Computed values

| crystal | space group | case | method | remark | result |
|---|---|---|---|---|---|
| orthorhombic perovskite potassium niobate | - | Sr substitutional on K, 1-in-6 replacement | r²SCAN | - | lattice constant a 4.000 Å; lattice constant b 5.659 Å; lattice constant c 5.662 Å; mean distance from the doped site to its 12 nearest neighbours 2.784 Å; change in volume per atom -1.504 % |
| Cd2 Mg1 S3 Te1 Zn1 | Cm | - | HSE | - | calculated band gap 2.0 eV |
| Ag2 Ba3 Cu1 In3 Mg6 | Fmm2 | - | BLYP | doubtful: it includes the strain energy of another functional's geometry | formation energy -0.3 eV per atom |
| Ga2 Se2 Te1 | I41md | - | SG4 | - | shear modulus (Hill average) 16.13 GPa; Young's modulus (Hill average) 39.00 GPa; elastic constant C11 51.61 GPa; elastic constant C12 12.16 GPa; elastic constant C13 9.08 GPa; elastic constant C33 39.32 GPa |
| C3 Ta2 Ti1 V3 | P3m1 | - | rMS-RPBEl | - | density of states within about 0.4 eV of the Fermi level 0.589 states/eV per atom |
| WMo6 | I4/mmm | - | PET-MAD-S 1.6 (machine-learned potential) | - | lowest optical phonon at the zone centre (negative if imaginary) 80.55 cm⁻¹ |
| Hf1 S4 Sr2 | Pbam | (100) surface plane, 10.9-Å-thick slab | optPBE-vdW | doubtful: it includes the strain energy of another functional's geometry | surface energy 1.0 J/m² |
| Rb2 Se4 Sn2 Sr1 | C2/m | (100) surface plane, 7.9-Å-thick slab | r²SCAN | - | electron affinity 3.0 eV |
| La9Ga4 | I4/m | (101) surface, 14.0 Å film | HSE | doubtful: it includes the strain energy of another functional's geometry | surface energy 0.9 J/m² |
| La2 Sc1 | R32 | (10-10) surface plane, 7.1-Å-thick slab | GGA-PBEsol | - | density of states within about 0.2 eV of the Fermi level 1.695 states/eV per atom |
| Cu4 Ge2 Se3 Te3 | P1 | - | r2SCAN+D3(BJ) | doubtful: it includes the strain energy of another functional's geometry | energy of mixing from Cu2GeSe3 and Cu2GeTe3 in the Cmc21 structure 5.126 meV/atom |
| As2 K5 Rb1 | P3m1 | (11-20) surface plane, 5.8-Å-thick slab | HSEsol | - | calculated smallest direct gap 0.403 eV |